r2SCAN run on LaMn4Ge6 (space group Cm) finished: lanthanum 5d density of states at the Fermi energy per eV per lanthanum atom = 0.29, lanthanum 4f density of states at the Fermi energy per eV per lanthanum atom = 0.068, manganese 3d density of states at the Fermi energy per eV per manganese atom = 0.51, germanium 4s density of states at the Fermi energy per eV per germanium atom = 0.021, germanium 4p density of states at the Fermi energy per eV per germanium atom = 0.18
r2SCAN+U run on TlSr4Fe2O9 (space group Fmm2, No. 42) finished: thallium 6s density of states at the Fermi energy per eV per thallium atom = 0.016, thallium 6p density of states at the Fermi energy per eV per thallium atom = 0.012, strontium 4d density of states at the Fermi energy per eV per strontium atom = 0.005, iron 3d density of states at the Fermi energy per eV per iron atom = 0.18, oxygen 2p density of states at the Fermi energy per eV per oxygen atom = 0.14
r2SCAN run on MgZnSi (space group Pnma, No. 62) finished: zinc 3d density of states at the Fermi energy per eV per zinc atom = 0.012, silicon 3p density of states at the Fermi energy per eV per silicon atom = 0.29
r2SCAN run on δ′-LiAl3 finished: aluminum 3p density of states at the Fermi energy per eV per aluminum atom = 0.28
r2SCAN run on hexagonal perovskite Ba3YbRu2O9 finished: barium 5d density of states at the Fermi energy per eV per barium atom = 0.005, ytterbium 5d density of states at the Fermi energy per eV per ytterbium atom = 0.008, ytterbium 4f density of states at the Fermi energy per eV per ytterbium atom = 1.10, ruthenium 4d density of states at the Fermi energy per eV per ruthenium atom = 0.12, oxygen 2p density of states at the Fermi energy per eV per oxygen atom = 0.023
r2SCAN run on Zr3Pd7 (space group C2/m, No. 12) finished: zirconium 4d density of states at the Fermi energy per eV per zirconium atom = 0.98, palladium 4d density of states at the Fermi energy per eV per palladium atom = 0.19
r2SCAN run on Ba3Au2Al9 (space group Immm, No. 71) finished: barium 5d density of states at the Fermi energy per eV per barium atom = 0.41, gold 5d density of states at the Fermi energy per eV per gold atom = 0.054, aluminum 3p density of states at the Fermi energy per eV per aluminum atom = 0.19
r2SCAN run on ZrFe4Si2 (space group Pnnm) finished: zirconium 4d density of states at the Fermi energy per eV per zirconium atom = 0.66, iron 3d density of states at the Fermi energy per eV per iron atom = 0.58, silicon 3p density of states at the Fermi energy per eV per silicon atom = 0.23